DFT results

Task: estimate the RPBE on r2SCAN geometries result for Cr interstitial migration in B₂Ti (space group No. 191) (remark: not checked against measurements).
Answer: Em in the (001) plane 0.57 eV and migration energy for three-dimensional diffusion 2.00 eV

Q: What does transition-state theory on r2SCAN+rVV10 give for the etch step (*Si)3SiCl + NH3(g) → (*Si)3Si(NH2) + HCl(g) (NH3 replacing Cl) on Cl-terminated Si(111) (one Cl per surface Si atom) (in-plane cell area of 1.15 nm²) (remark: this method missed its lab check on barriers)?
A: The log10 of the elementary-step rate per free surface site in s⁻¹ from the gas at p = 1 Torr and T = 25 °C is -12.4, the log10 of the elementary-step rate per free surface site in s⁻¹ from the gas at p = 1 Torr and T = 250 °C is -6.5, the log10 of the elementary-step rate per free surface site in s⁻¹ from the gas at p = 1 Torr and T = 600 °C is -3.3 and the log10 of the rate constant in s⁻¹ for passage from the adsorbed state through the TS at 25 °C is -6.1.